{"compound": "C30H28N2O4S4", "space_group": "P-1", "method": "r²SCAN+rVV10 shifted to the HSE06 gap", "principal refractive index at 589 nm (54° from b)": 1.59, "principal refractive index at 589 nm (37° from a)": 3.44, "principal refractive index at 589 nm (41° from b)": 2.14}
{"compound": "Ba4Bi3SbO12", "space_group": "C2/m, #12", "method": "r²SCAN shifted to the HSE06 gap", "principal refractive index at 589 nm (8° from a)": 2.81, "refractive index along the b axis at 589 nm": 2.97, "n (λ = 589 nm, E nearly ⊥ ab)": 3.03}
{"compound": "Li2SrBr4", "space_group": "C2/m, #12", "method": "r²SCAN+rVV10 shifted to the HSE06 gap", "refractive index at 25° from [001] at a wavelength of 589 nm": 1.72, "principal refractive index at 589 nm (11° from a)": 1.73, "refractive index along the b axis at 589 nm": 1.74}
{"compound": "C6H7N3O", "space_group": "C2/c, #15", "method": "r²SCAN+rVV10 shifted to the HSE06 gap", "refractive index at 31° from [001] at a wavelength of 589 nm": 1.78, "refractive index along the b axis at 589 nm": 1.81, "principal refractive index at 589 nm (45° from a)": 2.10}
{"compound": "GdHCl2", "space_group": "P63/mmc, #194", "method": "r²SCAN+rVV10 shifted to the HSE06 gap", "ordinary-ray index of refraction at a wavelength of 589 nm": 1.99, "n (E ∥ c, λ = 589 nm)": 1.87}
{"compound": "KMo2(P2O7)2", "space_group": "P-1, #2", "method": "r²SCAN+U shifted to the HSE06 gap", "principal refractive index at 589 nm (38° from b)": 1.71, "principal refractive index at 589 nm (24° from a)": 1.75, "refractive index at 25° from [001] at a wavelength of 589 nm": 1.78}
{"compound": "CaFeF4", "space_group": "I4/mcm, #140", "method": "r²SCAN+U shifted to the HSE06 gap", "ordinary-ray index of refraction at a wavelength of 589 nm": 1.53, "n (E ∥ c, λ = 589 nm)": 1.52}
{"compound": "RbNCl", "space_group": "P21/c, #14", "method": "r²SCAN+rVV10 shifted to the HSE06 gap", "refractive index at 44° from [001] at a wavelength of 589 nm": 1.44, "refractive index along the b axis at 589 nm": 1.45, "principal refractive index at 589 nm (42° from a)": 1.47}
{"compound": "C4H8ClCuOS", "space_group": "P21/c, #14", "method": "r²SCAN+rVV10 shifted to the HSE06 gap", "principal refractive index at 589 nm (24° from a)": 1.79, "refractive index along the b axis at 589 nm": 1.81, "refractive index at 37° from [001] at a wavelength of 589 nm": 1.81}
{"compound": "ordered Hf0.25Zr0.75O2", "space_group": "P1, #1", "method": "r²SCAN shifted to the HSE06 gap", "n (E ∥ c, λ = 589 nm)": 2.15, "refractive index along the b axis at 589 nm": 2.16, "principal refractive index at 589 nm (3° from a)": 2.21}
{"compound": "ordered BaTe0.25Se0.5S0.25", "space_group": "Imma, #74", "method": "r²SCAN+rVV10 shifted to the HSE06 gap", "n (E ∥ a, λ = 589 nm)": 2.37, "refractive index along the b axis at 589 nm": 2.37, "n (E ∥ c, λ = 589 nm)": 2.36}
{"compound": "KNa2PtO2", "space_group": "Pnnm, #58", "method": "r²SCAN shifted to the HSE06 gap", "n (E ∥ a, λ = 589 nm)": 2.01, "refractive index along the b axis at 589 nm": 2.27, "n (E ∥ c, λ = 589 nm)": 1.93}
{"compound": "BaAgScTe3", "space_group": "P21/m, #11", "method": "r²SCAN+rVV10 shifted to the HSE06 gap", "principal refractive index at 589 nm (28° from a)": 3.27, "refractive index along the b axis at 589 nm": 3.56, "refractive index at 45° from [001] at a wavelength of 589 nm": 3.78}
{"compound": "KGdS2", "space_group": "R-3m, #166", "method": "r²SCAN+rVV10 shifted to the HSE06 gap", "ordinary-ray index of refraction at a wavelength of 589 nm": 2.34, "n (E ∥ c, λ = 589 nm)": 2.19}
{"compound": "SrIn2CrF8", "space_group": "P-1", "method": "r²SCAN+U shifted to the HSE06 gap", "principal refractive index at 589 nm (4° from a)": 1.63, "principal refractive index at 589 nm approximately along b*": 1.64, "refractive index at 3° from [001] at a wavelength of 589 nm": 1.81}
{"compound": "Cs6Cr2O7", "space_group": "P21/c, #14", "method": "r²SCAN+U shifted to the HSE06 gap", "refractive index along the b axis at 589 nm": 1.83, "n (λ = 589 nm, E nearly ⊥ ab)": 1.84, "principal refractive index at 589 nm (4° from a)": 1.86}